When an isolated sheet of ordered W₀.₅Mo₀.₅S₂ (+2% in-plane uniaxial strain perpendicular to the shortest lattice vector) is calculated with MS2, the EA is 4.4 eV.